Computed values

formula	symmetry	functional	result
V3CrRh	C2/m	r2SCAN with spin–orbit coupling	magnetocrystalline anisotropy K 0.096 MJ/m³; magnetic anisotropy ΔE 0.0098 meV per magnetic atom
MnCo4	I4/m	r2SCAN with spin–orbit coupling	magnetocrystalline anisotropy K -0.19 MJ/m³; magnetic anisotropy ΔE -0.013 meV per magnetic atom
AuMn3Ti4	P4/mmm	r2SCAN with spin–orbit coupling	magnetocrystalline anisotropy K 0.19 MJ/m³; magnetic anisotropy ΔE 0.045 meV per magnetic atom
TaVSe3	C2/m	r2SCAN with spin–orbit coupling	magnetocrystalline anisotropy K 0.66 MJ/m³
Fe6NbGe6	P6/mmm	r2SCAN with spin–orbit coupling	magnetocrystalline anisotropy K -0.61 MJ/m³; magnetic anisotropy ΔE -0.11 meV per magnetic atom
Pt6Pd2Rh	C2/m	r2SCAN with spin–orbit coupling	magnetocrystalline anisotropy K 2.60 MJ/m³; magnetic anisotropy ΔE 2.2 meV per magnetic atom; magnetocrystalline anisotropy field μ₀H_A 21 T; magnetic hardness parameter √(K/(μ₀M_s²)) 5.71; upper bound on (BH)_max 20 kJ/m³
YScIrO6	P-31c	r2SCAN with spin–orbit coupling	magnetocrystalline anisotropy K 5.01 MJ/m³; magnetic anisotropy ΔE 3.6 meV per magnetic atom
La2HfFe9	R-3m	r2SCAN with spin–orbit coupling	magnetocrystalline anisotropy K -0.27 MJ/m³; magnetic anisotropy ΔE -0.035 meV per magnetic atom
Al2WV5	P-4m2	r2SCAN with spin–orbit coupling	magnetocrystalline anisotropy K -0.18 MJ/m³; magnetic anisotropy ΔE -0.12 meV per magnetic atom
Al2FeMn	Cmmm	r2SCAN with spin–orbit coupling	magnetocrystalline anisotropy K 0.48 MJ/m³; magnetic anisotropy ΔE 0.080 meV per magnetic atom
Ru4YLa	R3m	r2SCAN with spin–orbit coupling	magnetocrystalline anisotropy K 0.59 MJ/m³; magnetic anisotropy ΔE 0.14 meV per magnetic atom
FePtPaO6	P-31c	r2SCAN with spin–orbit coupling	magnetocrystalline anisotropy K -0.24 MJ/m³; magnetic anisotropy ΔE -0.16 meV per magnetic atom
Pd12CoMn3	P4/mmm	r2SCAN with spin–orbit coupling	magnetocrystalline anisotropy K 0.66 MJ/m³; magnetic anisotropy ΔE 0.24 meV per magnetic atom; magnetocrystalline anisotropy field μ₀H_A 1.8 T; magnetic hardness parameter √(K/(μ₀M_s²)) 1.01; upper bound on (BH)_max 162 kJ/m³
Fe2Sb3Se	Pm	r2SCAN with spin–orbit coupling	magnetocrystalline anisotropy K 0.28 MJ/m³; magnetic anisotropy ΔE 0.10 meV per magnetic atom
Pt2VTa	Cmmm	r2SCAN with spin–orbit coupling	magnetocrystalline anisotropy K 0.74 MJ/m³; magnetic anisotropy ΔE 0.28 meV per magnetic atom
MnCoRuGa	F-43m	r2SCAN with spin–orbit coupling	magnetocrystalline anisotropy K 1.33 MJ/m³; magnetic anisotropy ΔE 0.21 meV per magnetic atom
Mn2Rh9Cu	P4/mmm	r2SCAN with spin–orbit coupling	magnetocrystalline anisotropy K 0.56 MJ/m³; magnetic anisotropy ΔE 0.29 meV per magnetic atom
Fe5Mn5Si6	Amm2	r2SCAN with spin–orbit coupling	magnetocrystalline anisotropy K 0.091 MJ/m³; magnetic anisotropy ΔE 0.011 meV per magnetic atom; magnetocrystalline anisotropy field μ₀H_A 0.16 T; upper bound on (BH)_max 161 kJ/m³
Rh2Ni2Co3	C2/m	r2SCAN with spin–orbit coupling	magnetocrystalline anisotropy K 0.35 MJ/m³; magnetic anisotropy ΔE 0.036 meV per magnetic atom; magnetocrystalline anisotropy field μ₀H_A 0.68 T; magnetic hardness parameter √(K/(μ₀M_s²)) 0.52; upper bound on (BH)_max 330 kJ/m³
Mn2MgB6	Immm	r2SCAN with spin–orbit coupling	magnetocrystalline anisotropy K 0.24 MJ/m³; magnetic anisotropy ΔE 0.061 meV per magnetic atom
Hf4MnRu3	P4/mmm	r2SCAN with spin–orbit coupling	magnetocrystalline anisotropy K -0.030 MJ/m³; magnetic anisotropy ΔE -0.025 meV per magnetic atom
Ga3Cr2V3	Imm2	r2SCAN with spin–orbit coupling	magnetocrystalline anisotropy K 0.21 MJ/m³; magnetic anisotropy ΔE 0.030 meV per magnetic atom; magnetocrystalline anisotropy field μ₀H_A 2.2 T; magnetic hardness parameter √(K/(μ₀M_s²)) 2.11; upper bound on (BH)_max 12 kJ/m³
Zn2Cu4MnSc	P4/mmm	r2SCAN with spin–orbit coupling	magnetocrystalline anisotropy K -0.15 MJ/m³; magnetic anisotropy ΔE -0.099 meV per magnetic atom
CrTlAsO6	C2	r2SCAN with spin–orbit coupling	magnetocrystalline anisotropy K 0.038 MJ/m³; magnetic anisotropy ΔE 0.024 meV per magnetic atom